Calculated properties

(110)-oriented Sc$_{2}$InAlN$_{4}$ surface in P4/mmm, tetragonal, film thickness 11.1 Å; HSE12; calculated E$_{g}$^dir: 1.845 eV
TiGeO$_{4}$, (100) film, approximately 9 Å thick, indexed in the ordered unit cell, with Hf on the outermost Ti sites; HSE06 hybrid DFT; calculated E$_{g}$^dir: 4.359 eV
InSbSTe$_{2}$ in Pm, monoclinic; rVV10; calculated E$_{g}$^dir: 0.311 eV
(001)-oriented potassium monouranate surface in I4/mmm, tetragonal, film thickness 13.2 Å; HSE12; calculated E$_{g}$^dir: 4.652 eV
(001)-oriented disilver selenide surface in Pnma, orthorhombic, film thickness 13.8 Å; HISS; calculated E$_{g}$^dir: 0.588 eV [measured: bulk Ag2Se (orthorhombic, P212121): band gap = 0.15 eV]
calcium fluorotitanate, (001) film, ~8 Å thick; DFT (PBEsol); calculated E$_{g}$^dir: 4.861 eV
MgTiN$_{2}$ in R$\bar{3}$m, rhombohedral; HSE06 hybrid DFT; calculated E$_{g}$^dir: 2.555 eV
(010)-oriented BaSn$_{2}$Te$_{3}$ surface in P$\bar{1}$, triclinic, film thickness 7.0 Å; DFT (PBEsol); calculated E$_{g}$^dir: 0.478 eV
(010)-oriented Pb$_{2}$CdSeTe$_{2}$ surface in Imm2, orthorhombic, film thickness 12.4 Å; DFT (PBEsol) (remark: doubtful: the gap is so narrow that the bands may be crossed or inverted); calculated E$_{g}$^dir: 0.125 eV
(110)-oriented AuAlS$_{2}$ surface in P2/c, monoclinic, film thickness 6.3 Å; HSE06 hybrid DFT; calculated E$_{g}$^dir: 3.517 eV
Pb3SnSSe3 in Cm, (010) surface, 8.5 Å film; HSE12+SOC; calculated E$_{g}$^dir: 1.612 eV
BiSbSeTe$_{2}$ in R$\bar{3}$m, rhombohedral, sheet, 1 monolayer; HISS+SOC; calculated E$_{g}$^dir: 0.826 eV; m$_{h}$* (harmonic average over directions): 0.248 m₀